Simulation summary

Zr₃Si₃N₈ [R3] by PBE -> density 4.635 g/cm3, ⟨d_NN⟩ 1.814 Å, cell length a 9.298 Å, c-axis lattice parameter 6.747 Å, average distance from the Si site to its 4 nearest neighbors 1.785 Å
AlLuTa₂O₈ [P2] by PBE -> density 8.309 g/cm3, ⟨d_NN⟩ 1.949 Å, cell length a 4.766 Å, cell parameter along the b axis 5.693 Å, c-axis lattice parameter 5.096 Å, β (conventional cell) 90.88 °